Computed values

DFT-PBEsol predicts that one additional O atom incorporated in an amorphous VN matrix (begun with parallel moments, mean over cells) (remark: not checked against measurements; a most stable site has a host atom moved to another place, and a lower one may have been missed; the magnetic state may change with the impurity at a site; the glass itself settled at a site, which makes this unsure; leaves out a cell with no converged saddle; a learned potential made the glass) has a ZPE correction to the diffusion activation energy of -0.01 eV.